First-principles data

r2SCAN predicts that tetragonal Mg₂PdAg (space group P4/mmm) has a volume of 16.9 Å3/atom. r2SCAN+rVV10 gives orthorhombic YNiSn (space group Pnma) a net spin moment of 0.00 μ_B/atom. r2SCAN gives the (110) surface of Bi4Ge3O12 (space group I-43d) a VBM depth below vacuum of 6.62 eV. HSE06 gives tetragonal MoBe₈Sn₄Si₃P₁₆ (space group I4̄) a computed band gap Eg of 1.28 eV. r2SCAN+rVV10 gives interstitial Cl in monoclinic Zn₃Te₂Se (space group Cc) an effective volume of one added chlorine atom of 28.9 Å3 and a change in the cell's net magnetic moment due to a single chlorine interstitial of 1 μ_B. r2SCAN gives ScPdIn2 (space group I4/mmm) a volume of 20.2 Å3/atom. r2SCAN+rVV10 gives the (001) surface of Ba3Sn2 (space group P4/mbm) a WF of 2.39 eV. r2SCAN predicts that tetragonal Hf₄ZrC₄ (space group I4/m) has a shear modulus of elasticity of 153 GPa and a Young's modulus of 366 GPa.